Calculated properties

Mo₃RuCN₃ in Pm, no. 6 | optB88-vdW | DOS near E_F (about ±0.2 eV): 0.384 states/eV per atom